DFT results

According to r²SCAN+rVV10, a single Pd adatom on Si(111), with one CH3 on each top Si atom (unreacted with the surface) (remark: this method missed its lab check; may include a change of the surface itself; an atom lies within the surface; a lower structure may have been missed) has an energy released on adsorbing a free atom from vacuum (positive if exothermic) of 3.55 eV.